DFT results

With GGA-PBEsol, we obtain for the band of the Si-H stretch of SiH bonded to two Si and Sn (one mode per cell) at the reacting site after the step SiH4(g) → SiH3* + H* (at the two atoms of one dimer (bare Si and bare Sn)) on bare Si(001)-2×1 (supercell cross-section 2.4 nm²) (remark: not checked against measurements; the product may have lower forms) an out-of-plane IR intensity per cell of 6.7 km/mol.
With rev-vdW-DF2, we obtain for the band of the bend of OH bonded to Si (the 3rd highest in wavenumber of 4 such; one mode per cell) at the reacting site after the step O-H* + O-MoCl4* → (O)2MoCl3* + HCl (earlier: MoCl5 binds at O-H and loses Cl as HCl) on a-SiO<sub>2</sub> (4.1 OH/nm²) (supercell cross-section 1.5 nm²) (remark: not checked against measurements; one small patch, and a learned potential made the glass; the product may have lower forms) an out-of-plane IR intensity per cell of 20 km/mol.